DFT results

Crystal & System & Method & Remark & Si 2p3/2 BE (vs. E_vac of the adsorbate-free surface, one-point calibration to experiment) [eV] & ΔEB(Si 2p3/2) relative to the substrate line [eV] \\
\hline
Si(100)-(2×1), with one OH and one H on each dimer, and every OH on the same side of the row & surface Si atom (bonded to O and 2 Si, and to Cl of the adsorbate; 1.5 Å below the adsorbate-free surface's top heavy atom) beside reacted PCl3 (split into Cl2P (on Si) and Cl (on Si)), coverage 0.85 per nm² & HSE06 ΔSCF on r2SCAN+rVV10 geometries & its lab check passed, but had no case like this; the surface is metastable, as it has a lower form; other products may be lower & 105.54 & 1.85 \\
Si3N4(0001) (β phase, NH2: 6.0 nm⁻², NH: 6.0 nm⁻²) & Si atom (in C4H12N2Si; bonded to 2 N, and to N of the surface) of the adsorbed product of the step N-SiH(NMe2)2* + H → N-Si(NMe2)2* + H2 (earlier: SiH(NMe2)3 binds at N-H and loses NMe2 as HNMe2), coverage 0.67 × 10¹⁴ cm⁻² & HSE06 ΔSCF on r2SCAN+rVV10 geometries & its lab check passed, but had no case like this; the product may have lower forms & 104.85 & 0.18 \\
(101) face of alpha-cristobalite (SiO2) bearing 4.9 fluorine atoms per square nanometer & surface Si atom (bonded to 3 O and F, and to N of the adsorbate; 1.5 Å below the adsorbate-free surface's top heavy atom) beside intact adsorbed Zr(NMe2)4, coverage 0.61 × 10¹⁴ cm⁻² & HSE06 ΔSCF on r2SCAN+rVV10 geometries & its lab check passed, but had no case like this; at best metastable, as a reacted form is lower & 109.44 & -0.40 \\